formula, symmetry, method, compression modulus [GPa], lab value
Ni2ZnAl, P4/mmm, r2SCAN meta-GGA, 173, -
zinc-blende AlAs, -, r2SCAN meta-GGA, 76, bulk modulus 77 GPa (zincblende)
L21 YCu2In, -, DFT (PBE), 85, -
Be1 P1 V2, P2_1/m, r2SCAN meta-GGA, 201, -